Calculated properties

TASK run on Ba₃SiS₄O (#160) (remark: doubtful) finished: harmonic mean of the directional hole effective masses = 1.458 m_e
TASK run on ordered Na₀.₂₅Li₀.₇₅HSe (#5) finished: harmonic mean of the directional hole effective masses = 1.280 m_e
DFT-PBEsol run on Mg4ZnS5 (I-4m2) finished: harmonic mean of the directional hole effective masses = 0.733 m_e, polycrystalline shear modulus in the Voigt-Reuss-Hill approximation = 20.35 GPa, VRH Young's modulus = 54.98 GPa, C11 = 96.82 GPa, C12 = 32.73 GPa
r2SCAN+D4 run on LiCd₂GaS₄ (#121) finished: harmonic mean of the directional hole effective masses = 0.520 m_e